Calculations on the etch step (*Ge)2GeCl2 + Cl2(g) → (*Ge)GeCl3 + *GeCl (Cl2 breaking the Ge-Ge back bond; once the site has reacted with 1 Cl2) on Si$_{0.5}$Ge$_{0.5}$(100)-(2×1) surface, each dimer atom capped by one Cl (at a site where one Ge atom starts bonded to Cl at 2.14, Cl at 2.25, Ge at 2.43, Ge at 2.53 Å, 1.22 nm² cell) with r2SCAN+rVV10 (remark: includes the strain of a crowded layer; one random arrangement of the alloy) yield a length of the new Ge-Cl bond in the product (shorter of two) of 2.17 Å and a length of the new Ge-Cl bond in the product (longer of two) of 2.24 Å.

Calculations on the etch step (*Ge)2(*GeH)GeH + HCl(g) → (*Ge)2GeHCl + *GeH2 (HCl breaking the Ge-Ge dimer bond) on (2×1)-reconstructed Ge(100) surface with each dimer atom capped by a single H (supercell cross-section 1.28 nm²) with r2SCAN+rVV10 yield an interatomic distance between the newly bonded Ge and Cl atoms in the product of 2.19 angstrom and an interatomic distance between the newly bonded Ge and H atoms in the product of 1.53 angstrom.

With r2SCAN+rVV10, we obtain for the etch step (*Si)2(*SiCl)GeCl + HCl(g) → (*Si)2GeCl2 + *SiHCl (HCl breaking the Ge-Si dimer bond; Ge in place of the reacting Si atom) on Si(100)-(2×1), with one Cl on each dimer atom (1.18 nm² cell) a new germanium–chlorine bond length in the product of 2.17 angstrom and a new silicon–hydrogen bond length in the product of 1.49 angstrom.

With r2SCAN+rVV10, we obtain for the etch step (*O)2GeF2 + HCl(g) → (*O)GeClF2 + *OH (HCl breaking the Ge-O back bond; once the site has reacted with 1 HF; Ge in place of the reacting Si atom) on α-cristobalite SiO$_{2}$(101) surface with 4.9 single silanols/nm² (supercell cross-section 1.63 nm²) an interatomic distance between the newly bonded Ge and Cl atoms in the product of 2.09 angstrom and an interatomic distance between the newly bonded O and H atoms in the product of 0.96 angstrom.